At the transition-state theory on optB88-vdW//r2SCAN+rVV10 level, methylsilane adsorbed on amorphous Si3N4 with 4.3 NH2 and 4.3 NH per nm² (1.16 nm² cell) (remark: not checked against measurements; one patch of a glass that a learned potential made; the slab has a lower form) shows an activation energy for molecular desorption from the Arrhenius equation at 250 °C of 0.37 eV, a base-10 logarithm of the rate constant for desorption of the intact molecule in s⁻¹ at 150 °C of 11.3, a base-10 logarithm of the rate constant for desorption of the intact molecule in s⁻¹ at 250 °C of 12.2, a base-10 logarithm of the rate constant for desorption of the intact molecule in s⁻¹ at 350 °C of 12.8 and a base-10 logarithm of the rate constant for desorption of the intact molecule in s⁻¹ at 450 °C of 13.1.
According to transition-state theory on r2SCAN+rVV10, MoO2Cl2 adsorbed on a full inhibitor layer of benzenethiol (bound by PhSH → C6H5* + S* + ½ H2; 2.0 per nm²) on clean Mo(110) (surface cell area 1.54 nm²) (remark: not checked against measurements; with estimated vibrations) has an activation energy for molecular desorption from the Arrhenius equation at 400 °C of 2.07 eV, a log10 of the prefactor of molecular desorption in s⁻¹ at 400 °C of 18.2, a base-10 logarithm of the rate constant for desorption of the intact molecule in s⁻¹ at 250 °C of -1.8, a base-10 logarithm of the rate constant for desorption of the intact molecule in s⁻¹ at 400 °C of 2.7 and a base-10 logarithm of the rate constant for desorption of the intact molecule in s⁻¹ at 550 °C of 5.5.
At the transition-state theory on rev-vdW-DF2//r2SCAN+rVV10 level, Hf(NO3)4 adsorbed on a full inhibitor layer of butanethiol (bound by BuSH → C4H9S* + ½ H2; 6.1 per nm²), less one molecule per cell, on clean Cu(111) (surface cell area 1.48 nm²) (remark: not checked against measurements; the adsorbed precursor is ionized, so this holds only at about one per cell; with estimated vibrations) shows an activation energy for molecular desorption from the Arrhenius equation at 250 °C of 0.75 eV, a base-10 logarithm of the rate constant for desorption of the intact molecule in s⁻¹ at 150 °C of 8.7, a base-10 logarithm of the rate constant for desorption of the intact molecule in s⁻¹ at 250 °C of 10.4 and a base-10 logarithm of the rate constant for desorption of the intact molecule in s⁻¹ at 350 °C of 11.6.
According to transition-state theory on rev-vdW-DF2//r2SCAN+rVV10, trihydrido(trimethylamine)aluminium adsorbed on methylated amorphous SiO$_2$ with 2.8 Si-CH$_3$/nm² and 1.4 OH/nm² (model of SiOCH) (surface cell area 1.45 nm²) (remark: not checked against measurements; one patch of a glass that a learned potential made; the slab may have a lower form) has an activation energy for molecular desorption from the Arrhenius equation at 250 °C of 0.63 eV, a base-10 logarithm of the rate constant for desorption of the intact molecule in s⁻¹ at 150 °C of 8.9, a base-10 logarithm of the rate constant for desorption of the intact molecule in s⁻¹ at 250 °C of 10.4, a base-10 logarithm of the rate constant for desorption of the intact molecule in s⁻¹ at 350 °C of 11.3 and a base-10 logarithm of the rate constant for desorption of the intact molecule in s⁻¹ at 450 °C of 12.0.
At the transition-state theory on optB88-vdW//r2SCAN+rVV10 level, butyl(dimethylamino)dimethylsilane adsorbed on non-crystalline Al$_2$O$_3$ with 7.2 surface OH groups per square nanometer (surface cell area 2.22 nm²) (remark: not checked against measurements; one patch of a glass that a learned potential made; the slab has a lower form) shows an activation energy for molecular desorption from the Arrhenius equation at 250 °C of 1.43 eV, a base-10 logarithm of the rate constant for desorption of the intact molecule in s⁻¹ at 150 °C of 3.9, a base-10 logarithm of the rate constant for desorption of the intact molecule in s⁻¹ at 250 °C of 7.2, a base-10 logarithm of the rate constant for desorption of the intact molecule in s⁻¹ at 350 °C of 9.4 and a base-10 logarithm of the rate constant for desorption of the intact molecule in s⁻¹ at 450 °C of 11.0.
According to transition-state theory on rev-vdW-DF2//r2SCAN+rVV10, tetrakis(dimethylamido)hafnium adsorbed on a full inhibitor layer of acetic acid (bound by AcOH + OH* → C2H3O2* + H2O; 3.4 per nm²), less one molecule per cell, on amorphous WO$_3$ with 4.1 OH/nm² (model of the native oxide on W) (surface cell area 1.46 nm²) (remark: not checked against measurements; one patch of a glass that a learned potential made; with estimated vibrations) has an activation energy for molecular desorption from the Arrhenius equation at 250 °C of 1.18 eV, a base-10 logarithm of the rate constant for desorption of the intact molecule in s⁻¹ at 150 °C of 8.4, a base-10 logarithm of the rate constant for desorption of the intact molecule in s⁻¹ at 250 °C of 11.1 and a base-10 logarithm of the rate constant for desorption of the intact molecule in s⁻¹ at 350 °C of 12.9.
According to transition-state theory on r2SCAN+rVV10, dichlorodimethylsilane adsorbed on bare TiN(100) (1.16 nm² cell) (remark: not checked against measurements) has an activation energy for molecular desorption from the Arrhenius equation at 250 °C of 1.50 eV, a log10 of the prefactor of molecular desorption in s⁻¹ at 250 °C of 17.9, a base-10 logarithm of the rate constant for desorption of the intact molecule in s⁻¹ at 150 °C of 0.0, a base-10 logarithm of the rate constant for desorption of the intact molecule in s⁻¹ at 250 °C of 3.4, a base-10 logarithm of the rate constant for desorption of the intact molecule in s⁻¹ at 350 °C of 5.7 and a base-10 logarithm of the rate constant for desorption of the intact molecule in s⁻¹ at 450 °C of 7.4.
At the transition-state theory on optB88-vdW//r2SCAN+rVV10 level, MoCl5 adsorbed on ($\bar{1}$11) facet of monoclinic HfO$_2$ bearing 2.3 terminal and 6.9 bridging chlorine atoms per square nanometer (surface cell area 1.31 nm²) (remark: not checked against measurements; includes the strain of a crowded layer) shows an activation energy for molecular desorption from the Arrhenius equation at 250 °C of 0.56 eV, a base-10 logarithm of the rate constant for desorption of the intact molecule in s⁻¹ at 150 °C of 10.5, a base-10 logarithm of the rate constant for desorption of the intact molecule in s⁻¹ at 250 °C of 11.8 and a base-10 logarithm of the rate constant for desorption of the intact molecule in s⁻¹ at 350 °C of 12.6.
At the transition-state theory on r2SCAN+rVV10 level, tetrakis(dimethylamido)hafnium adsorbed on a full inhibitor layer of bis(dimethylamino)dimethylsilane (bound by SiMe2(NMe2)2 → SiC6H17N2* + ½ H2; 1.2 per nm²), less one molecule per cell, on bare Pt(111) (1.67 nm² cell) (remark: not checked against measurements; with estimated vibrations) shows an activation energy for molecular desorption from the Arrhenius equation at 250 °C of 3.48 eV, a log10 of the prefactor of molecular desorption in s⁻¹ at 250 °C of 23.0, a base-10 logarithm of the rate constant for desorption of the intact molecule in s⁻¹ at 150 °C of -18.5, a base-10 logarithm of the rate constant for desorption of the intact molecule in s⁻¹ at 250 °C of -10.6 and a base-10 logarithm of the rate constant for desorption of the intact molecule in s⁻¹ at 350 °C of -5.2.
At the transition-state theory on ωB97M-V//r2SCAN+rVV10 level, bis(ethylcyclopentadienyl)ruthenium adsorbed on a full inhibitor layer of butylphosphonic acid (bound by BuPO3H2 + OH* → PC4H10O3* + H2O; 4.7 per nm²), less one molecule per cell, on non-crystalline Ta$_2$O$_5$ with 4.7 surface OH groups per square nanometer (surface cell area 1.27 nm²) (remark: not checked against measurements; one patch of a glass that a learned potential made; the reference layer relaxed to a lower form; the slab has a lower form; with estimated vibrations) shows an activation energy for molecular desorption from the Arrhenius equation at 250 °C of 0.76 eV, a base-10 logarithm of the rate constant for desorption of the intact molecule in s⁻¹ at 150 °C of 9.1, a base-10 logarithm of the rate constant for desorption of the intact molecule in s⁻¹ at 250 °C of 10.9 and a base-10 logarithm of the rate constant for desorption of the intact molecule in s⁻¹ at 350 °C of 12.0.
At the transition-state theory on optB88-vdW//r2SCAN+rVV10 level, BCl3 adsorbed on adsorbate-free Si(100) with p(2×2) dimer buckling (surface cell area 1.18 nm²) (remark: not checked against measurements) shows an activation energy for molecular desorption from the Arrhenius equation at 250 °C of 1.01 eV, a base-10 logarithm of the rate constant for desorption of the intact molecule in s⁻¹ at 150 °C of 4.3, a base-10 logarithm of the rate constant for desorption of the intact molecule in s⁻¹ at 250 °C of 6.7, a base-10 logarithm of the rate constant for desorption of the intact molecule in s⁻¹ at 350 °C of 8.2 and a base-10 logarithm of the rate constant for desorption of the intact molecule in s⁻¹ at 450 °C of 9.3.
According to transition-state theory on rev-vdW-DF2//r2SCAN+rVV10, bis(ethylbenzene)molybdenum adsorbed on a full inhibitor layer of butanethiol (bound by BuSH → C4H9* + S* + ½ H2; 2.7 per nm²), less one molecule per cell, on clean W(110) (surface cell area 1.48 nm²) (remark: not checked against measurements; a structure isn't fully relaxed; with estimated vibrations) has an activation energy for molecular desorption from the Arrhenius equation at 250 °C of 0.95 eV, a base-10 logarithm of the rate constant for desorption of the intact molecule in s⁻¹ at 150 °C of 7.1, a base-10 logarithm of the rate constant for desorption of the intact molecule in s⁻¹ at 250 °C of 9.3 and a base-10 logarithm of the rate constant for desorption of the intact molecule in s⁻¹ at 350 °C of 10.7.
According to transition-state theory on optB88-vdW//r2SCAN+rVV10, HfCl4 adsorbed on a full inhibitor layer of acetylacetone (enol) (bound by Hacac + OH* → C5H7O2* + H2O; 2.0 per nm²), less one molecule per cell, on non-crystalline TiO$_2$ with 4.1 surface OH groups per square nanometer (surface cell area 1.46 nm²) (remark: not checked against measurements; a better pose may have been missed; one patch of a glass that a learned potential made; with estimated vibrations) has an activation energy for molecular desorption from the Arrhenius equation at 250 °C of 1.64 eV, a base-10 logarithm of the rate constant for desorption of the intact molecule in s⁻¹ at 150 °C of -1.5, a base-10 logarithm of the rate constant for desorption of the intact molecule in s⁻¹ at 250 °C of 2.2 and a base-10 logarithm of the rate constant for desorption of the intact molecule in s⁻¹ at 350 °C of 4.7.
According to transition-state theory on optB88-vdW//r2SCAN+rVV10, (cyclopentadienyl)tris(dimethylamido)hafnium adsorbed on a full inhibitor layer of benzenethiol (bound by PhSH → C6H5* + S* + ½ H2; 1.9 per nm²), less one molecule per cell, on clean Ru(0001) (surface cell area 1.57 nm²) (remark: not checked against measurements; with estimated vibrations) has an activation energy for molecular desorption from the Arrhenius equation at 250 °C of 1.92 eV, a base-10 logarithm of the rate constant for desorption of the intact molecule in s⁻¹ at 150 °C of 0.9, a base-10 logarithm of the rate constant for desorption of the intact molecule in s⁻¹ at 250 °C of 5.3 and a base-10 logarithm of the rate constant for desorption of the intact molecule in s⁻¹ at 350 °C of 8.3.
According to transition-state theory on HSE06-D3(BJ)//r2SCAN+rVV10, tricarbonyl(trimethylenemethane)ruthenium adsorbed on a full inhibitor layer of aniline (bound by aniline + OH* → C6H6N* + H2O; 4.2 per nm²), less one molecule per cell, on Cu$_2$O(100) slab with 5.6 bridge-bonded OH per nm² (native Cu oxide model) (surface cell area 1.43 nm²) (remark: not checked against measurements; with estimated vibrations) has an activation energy for molecular desorption from the Arrhenius equation at 250 °C of 0.56 eV, a base-10 logarithm of the rate constant for desorption of the intact molecule in s⁻¹ at 150 °C of 10.8, a base-10 logarithm of the rate constant for desorption of the intact molecule in s⁻¹ at 250 °C of 12.2 and a base-10 logarithm of the rate constant for desorption of the intact molecule in s⁻¹ at 350 °C of 13.0.